{"compound": "a 3-layer stack of WSe2 in AbA CaC AbA stacking", "system": "sites lettered from the bottom, anions in capitals, doped by two symmetric gates, carriers at 300 K, atoms held fixed, steps are vacuum above minus below, each extrapolated to the plane midway between the outermost atoms", "method": "LDA", "remark": "the same calculation in r2SCAN+rVV10 missed its lab check", "electrostatic potential step at n_e = 3×10¹³ cm⁻² [mV]": 0.0}
{"compound": "MoS2–WS2 bilayer stacked AbA–CbC with the upper WS2 layer rotated in plane by 180°", "system": "sites lettered from the bottom, anions in capitals, strained to a common lattice, doped by two symmetric gates, carriers at 300 K, atoms held fixed, steps are vacuum above minus below, each extrapolated to the plane midway between the outermost atoms", "method": "rev-vdW-DF2 with spin-orbit coupling", "remark": "the same calculation in r2SCAN+rVV10 missed its lab check", "electrostatic potential step at n_e = 3×10¹³ cm⁻² [mV]": 153.7}